Computed values

Task: estimate the r2SCAN+rVV10 result for Ag$_{2}$Sb$_{3}$Te$_{3}$Se$_{2}$ [I4/mmm].
Answer: worst-axis ρ$_{0λ}$ 275 ×10⁻¹⁶ Ω m²

Task: estimate the r2SCAN result for chromium niobium sulfide (CrNb$_{3}$S$_{6}$) [P6$_{3}$22].
Answer: worst-axis ρ$_{0λ}$ 154 ×10⁻¹⁶ Ω m² and transport spin polarization 51 %

Task: estimate the r2SCAN result for intermetallic Sc$_{5}$RhIr$_{4}$ [P4/mmm].
Answer: worst-axis ρ$_{0λ}$ 35.6 ×10⁻¹⁶ Ω m²

Q: What does r2SCAN+rVV10 give for Sr2InGeTe5 [Cmc21]?
A: The worst-axis ρ$_{0λ}$ is 372 ×10⁻¹⁶ Ω m².